Calculated properties

calcite-type iron borate, Mn_Fe center, on 1 of 8 sublattice sites / HSE03 (remark: doubtful) / calculated largest energy gap near the Fermi level: 1.372 eV
InPd2Gd (110) surface [Fm-3m, no. 225], film 7.1 angstroms in thickness / HSE06 / magnetic moment per atom: 1.83 μB per atom
Cr3Mo4 [Cmmm, no. 65], W_Mo center (14-fold site), on 1 of 16 sublattice sites / PBEsol / electronic density of states near the Fermi level (within about 0.4 eV): 0.972 states/eV per atom
Na4MgSi2Se6 [C2], neutral Se vacancy (site 1 of 3), 26-atom cell / r2SCAN / calculated largest energy gap near the Fermi level: 2.328 eV / calculated E_LUMO − E_HOMO: 2.328 eV [experiment: undoped Na4MgSi2Se6 (monoclinic, C2): band gap = 2.85 eV]